First-principles data

Task: estimate the r2SCAN result for V2Au (No. 139).
Answer: ρ_calc 11.30 g cm⁻³, nearest-neighbor distance averaged over all atoms 2.624 Å, a 2.624 Å, cell parameter along the c axis 12.76 Å and mean V-site bond distance (CN = 12) 2.743 Å

Q: What does r2SCAN give for BaZnBiSb (No. 139)?
A: The ρ_calc is 7.043 g cm⁻³, the nearest-neighbor distance averaged over all atoms is 3.090 Å, the a is 4.572 Å, the cell parameter along the c axis is 24.07 Å and the mean Ba-site bond distance (CN = 12) is 3.714 Å.

Q: What does r2SCAN give for Al7NAs6 (No. 160)?
A: The ρ_calc is 3.688 g cm⁻³, the nearest-neighbor distance averaged over all atoms is 2.331 Å, the a is 3.902 Å, the cell parameter along the c axis is 66.84 Å and the avg. 1NN shell distance (Al site) is 2.387 Å.

Q: What does r2SCAN give for Ti4Al (No. 139)?
A: The ρ_calc is 4.277 g cm⁻³, the nearest-neighbor distance averaged over all atoms is 2.857 Å, the a is 2.904 Å, the cell parameter along the c axis is 20.11 Å and the mean Ti-site bond distance (CN = 14) is 3.054 Å.